crystal	case	functional	result
Y-substituted m-phase ZrO₂ (P21/c) with an Y cation fraction of 6.25% and a compensating O-vacancy fraction of 1.56%	clamped to the polar phase's (001) plane at +1% biaxial strain, in its own lowest orientation, one quasi-random Zr30Y2O63 cell	r2SCAN+rVV10	effective coordination number around Y 6.8; average length of bonds to Y 2.277 Å; effective coordination number around Zr 6.6; average length of bonds to Zr 2.145 Å; effective coordination number around O 3.4; average length of bonds to O 2.151 Å
antipolar orthorhombic (Pbca) ZrO2 with Y on 12.5% of the cation sites and F on 6.25% of the anion sites	stress-free, one quasi-random Zr28Y4O60F4 cell	r2SCAN+rVV10	effective coordination number around Y 6.9; average length of bonds to Y 2.269 Å; effective coordination number around Zr 6.8; average length of bonds to Zr 2.148 Å; effective coordination number around O 3.4; average length of bonds to O 2.153 Å
tetragonal (P42/nmc) ZrO2 with Y on 12.5% of the cation sites and compensating vacancies on 3.12% of the O sites, with the dopants filling adjacent cation planes in turn, normal to the polar phase's a axis	stress-free, Zr28Y4O62 cell	r2SCAN+rVV10	effective coordination number around Y 7.3; average length of bonds to Y 2.316 Å; effective coordination number around Zr 6.7; average length of bonds to Zr 2.153 Å; effective coordination number around O 3.5; average length of bonds to O 2.169 Å
Y-substituted m-phase Hf₀.₅Zr₀.₅O₂ (P21/c) with an Y cation fraction of 6.25% and a compensating O-vacancy fraction of 1.56%	clamped to the polar phase's (001) plane at 0% biaxial strain, in its own lowest orientation, one quasi-random Hf15Zr15Y2O63 cell	r2SCAN+rVV10	effective coordination number around Y 6.8; average length of bonds to Y 2.263 Å; effective coordination number around Hf 6.6; average length of bonds to Hf 2.121 Å; effective coordination number around Zr 6.6; average length of bonds to Zr 2.136 Å